## CoLaP (I4$_{1}$md), on the lattice of LaRhP
PBEsol results
density of states within about 0.2 eV of the Fermi energy: 1.010 states/eV per atom
spin polarization P close to the Fermi level: -17.77 %
largest atomic spin magnetic moment: 0.255 μB

## NbAu$_{3}$Se$_{3}$Te (R3m)
PET-OMAD-S (machine-learned potential) results
B$_{0}$: 29 GPa

## Mn$_{4}$CdMgTe$_{6}$ (P3m1), on the lattice of MgCdZn4Te6
SevenNet-0 (machine-learned potential) results
remark: without LO-TO splitting
maximum zone-center phonon frequency (no LO-TO splitting): 261 cm^-1

## Al$_{2}$PtNi (Fm$\bar{3}$m)
HSE12s results
B$_{0}$: 188 GPa